| Formula | Case | Theory | Remark | Energy change from the stoichiometric interface (relative to O2 at 0 K, uncorrected) [eV per O removed] |
|---|---|---|---|---|
| a shorted capacitor of polar (Pca21) Hf0.5Zr0.5O2 (111) between Ru(0001) electrodes | 6 cation planes thick, ordered alloy, hcp Ru strained to fit the film, abrupt single-domain model, polarization counted from cubic fluorite, with 1/4 O removed for each outermost cation at its top interface, polarized toward the top interface | RPBE on r²SCAN+rVV10 geometries | not checked against measurements; includes any change in the interface's reconstruction | 3.33 |